DFT results

At the r2SCAN+rVV10 level, the (01-15) surface of LaCu3 (space group R-3m) shows a vacuum work function of 2.96 eV.
According to r2SCAN, with faces that a learned potential relaxed and DFT didn't, rhombohedral Ti2TaGa2C2 (space group R-3m, No. 166) has a 5 nm particle formation energy from slabs optimized with a machine learning potential rather than DFT of -0.493 eV per atom.
At the GGA-PBEsol level, inverse perovskite La3SnN shows an enthalpy of formation of -1.06 eV per atom.
At the r²SCAN level, Ba4TiO6 (space group I4/mmm) shows a computed E_gap of 2.10 eV.